Simulation summary

1. AmSe2Cl2 (C2/m): r2SCAN+rVV10 layer exfoliation energy 10.2 meV/Å², exfoliation energy per atom 50 meV/atom, interlayer binding energy for an energetically more favourable stacking 10.8 meV/Å², single-layer work function Φ 5.77 eV
2. GaSiS<sub>3</sub> (#162): r2SCAN+rVV10 layer exfoliation energy 16.3 meV/Å², exfoliation energy per atom 51 meV/atom, interlayer binding energy for an energetically more favourable stacking 18.3 meV/Å², ionisation energy I of the free-standing layer 6.41 eV
3. Nb<sub>2</sub>IrS<sub>6</sub> (#12): r2SCAN+rVV10 layer exfoliation energy 23.9 meV/Å², exfoliation energy per atom 77 meV/atom, monolayer density of states at the Fermi level 0.27 per eV per atom, single-layer work function Φ 6.04 eV, layer thickness d (between outermost atomic centres) 3.66 Å
4. RaRe<sub>2</sub>O<sub>8</sub> (#164): r2SCAN+rVV10 layer exfoliation energy 25.3 meV/Å², exfoliation energy per atom 94 meV/atom, ionisation energy I of the free-standing layer 8.90 eV, monolayer electron affinity 3.96 eV
5. AuS2Br (C2221): r2SCAN+rVV10 layer exfoliation energy 14.3 meV/Å², exfoliation energy per atom 63 meV/atom, interlayer binding energy for an energetically more favourable stacking 16.4 meV/Å²
6. Ba<sub>2</sub>NiIr (#160): r2SCAN+rVV10 layer exfoliation energy 36.5 meV/Å², exfoliation energy per atom 143 meV/atom, monolayer density of states at the Fermi level 0.53 per eV per atom, single-layer work function Φ 2.79 eV, single-layer total magnetization 0.56 μB per formula unit
7. NiPS4 (C2/m): r2SCAN+rVV10 layer exfoliation energy 20.1 meV/Å², exfoliation energy per atom 61 meV/atom, monolayer density of states at the Fermi level 0.29 per eV per atom, single-layer band overlap 0.40 eV, single-layer work function Φ 5.29 eV
8. HfSnF<sub>6</sub> (#13): r2SCAN+rVV10 layer exfoliation energy 23.3 meV/Å², exfoliation energy per atom 60 meV/atom, E<sub>exf</sub> (unrelaxed layer) 38.9 meV/Å²
9. NiFe2Br6Cl2 (P-3): r2SCAN+U+rVV10 layer exfoliation energy 11.8 meV/Å², exfoliation energy per atom 39 meV/atom, ionisation energy I of the free-standing layer 7.90 eV, monolayer electron affinity 5.95 eV
10. Bi<sub>2</sub>Sn<sub>3</sub>Te<sub>6</sub> (#166): r2SCAN+rVV10 layer exfoliation energy 18.9 meV/Å², exfoliation energy per atom 29 meV/atom, ionisation energy I of the free-standing layer 4.80 eV
11. TlTeF<sub>5</sub> (#62): r2SCAN+rVV10 layer exfoliation energy 22.6 meV/Å², exfoliation energy per atom 45 meV/atom, ionisation energy I of the free-standing layer 7.70 eV
12. BaSrPtZn (#160): r2SCAN+rVV10 layer exfoliation energy 39.1 meV/Å², exfoliation energy per atom 167 meV/atom, monolayer density of states at the Fermi level 0.83 per eV per atom, vacuum level difference between the two sides of the monolayer 0.10 eV, single-layer total magnetization 0.19 μB per formula unit
13. Nb<sub>3</sub>PoBr<sub>7</sub> (#156): r2SCAN+rVV10 layer exfoliation energy 13.5 meV/Å², exfoliation energy per atom 55 meV/atom, vacuum level difference between the two sides of the monolayer 0.19 eV, layer thickness d (between outermost atomic centres) 3.92 Å
14. C10H10CoN4O4 (P21/c): r2SCAN+rVV10 layer exfoliation energy 20.0 meV/Å², exfoliation energy per atom 26 meV/atom, ionisation energy I of the free-standing layer 3.90 eV, monolayer electron affinity 2.21 eV
15. GdOAt (#129): r2SCAN+rVV10 layer exfoliation energy 17.2 meV/Å², exfoliation energy per atom 46 meV/atom, ionisation energy I of the free-standing layer 5.91 eV
16. MnNb<sub>2</sub>Te<sub>6</sub> (#12): r2SCAN+rVV10 layer exfoliation energy 24.9 meV/Å², exfoliation energy per atom 102 meV/atom, monolayer density of states at the Fermi level 0.28 per eV per atom, single-layer work function Φ 4.98 eV, single-layer total magnetization 0.43 μB per formula unit